DFT results

Task: estimate the r2SCAN+rVV10//rev-vdW-DF2 result for the surface reaction CH2CHCH(CH2)O_ads → CH2CHCHCH2_ads + O_ads on single-crystal Ir(100) (remark: the same calculation in rev-vdW-DF2 missed its lab check).
Answer: Ea from the adsorbed reactant 0.73 eV

Task: estimate the r2SCAN result for a Ga dangling bond (backed by three N) with added SH near the interface of HfO2 on GaN(0001) (d = 0.7 Å into GaN, interface 1: Ga-polar GaN(0001)/HfO2) (remark: one site in one model; the site was built around H, so may be tight; a lower structure may be missing; the passivant also bonds to other atoms; its depth differs with its charge; not checked against measurements).
Answer: passivation reaction energy (negative if exothermic) exchanging atoms with orthorhombic S8 and H2 molecules (Fermi level at mid-gap of GaN) -1.06 eV and passivation energy ΔE_pass with H2S as precursor and 1/2 H2 as by-product (negative = exothermic), EF at midgap of GaN -0.78 eV